Calculated properties

compound	case	theory	remark	result
low-density a-InGaZnO<sub>4</sub> (ρ = 5.53 g/cm³)	O atom (bonded to 3 In and 1 Zn; 3.78 Å from the defect) at an O vacancy (charge +2; the missing O was bonded to 3 In and 1 Zn; nearest metals In at 2.2 Å, In at 2.4 Å, In at 2.8 Å, In at 3.3 Å and Zn at 3.5 Å)	LAK on r²SCAN geometries	such values missed their lab check; a learned potential made the glass; includes a lasting rearrangement of the glass	¹⁷O quadrupolar coupling constant C_Q 2.43 MHz
amorphous In-Ga oxide (In:Ga = 1:2)	O atom (bonded to 3 Ga; 3.45 Å from the defect) at interstitial H (charge +1; as a hydroxyl; nearest metals Ga at 2.4 Å, Ga at 2.5 Å, In at 2.6 Å, In at 2.9 Å and In at 3.1 Å)	HSE06 on r²SCAN geometries	such values missed their lab check; a learned potential made the glass	¹⁷O quadrupolar coupling constant C_Q 4.76 MHz
amorphous mixed oxide of indium, gallium and zinc in the atomic proportions 4:2:3	O atom (bonded to 1 Ga and 2 Zn at 1.82 to 1.96 Å), quenched sample no. 4, free of defects	LAK on r²SCAN geometries	such values missed their lab check; a learned potential made the glass	¹⁷O quadrupolar coupling constant C_Q 5.37 MHz
amorphous mixed oxide of indium, gallium and zinc in the atomic proportions 2:1:1	O atom (bonded to 2 In and 1 Zn; to 2 In, 1 Ga and 1 Zn without the defect; 2.59 Å from the defect) at interstitial H (charge +1; as a hydroxyl; nearest metals Ga at 2.5 Å, In at 2.7 Å, In at 3.0 Å, In at 3.3 Å and Zn at 3.5 Å)	r²SCAN	such values missed their lab check; a learned potential made the glass	¹⁷O quadrupolar coupling constant C_Q 4.02 MHz; asymmetry parameter η of the electric field gradient tensor 0.26
amorphous Ga<sub>2</sub>O<sub>3</sub>	O atom (bonded to 3 Ga at 1.81 to 1.91 Å), quenched sample no. 1, free of defects	LAK on r²SCAN geometries	such values missed their lab check; a learned potential made the glass	¹⁷O quadrupolar coupling constant C_Q 5.28 MHz
amorphous mixed oxide of indium, gallium and zinc in the atomic proportions 10:1:1	O atom (bonded to 4 In at 2.13 to 2.24 Å), quenched sample no. 4, free of defects	LAK on r²SCAN geometries	such values missed their lab check; a learned potential made the glass	¹⁷O quadrupolar coupling constant C_Q -0.87 MHz
amorphous mixed oxide of indium, gallium and zinc in the atomic proportions 1:4:1	O atom (bonded to 3 Ga; to 4 Ga without the defect; 2.56 Å from the defect) at an O vacancy (charge +2; the missing O was bonded to 2 In and 1 Ga; nearest metals Ga at 2.2 Å, In at 2.5 Å, In at 2.6 Å, Ga at 3.1 Å and In at 3.4 Å)	LAK on r²SCAN geometries	such values missed their lab check; a learned potential made the glass	¹⁷O quadrupolar coupling constant C_Q 5.12 MHz
amorphous In2O3	O atom (bonded to 4 In at 2.09 to 2.28 Å), defect-free, quenched sample 4	LAK on r²SCAN geometries	such values missed their lab check; a learned potential made the glass	¹⁷O quadrupolar coupling constant C_Q -0.54 MHz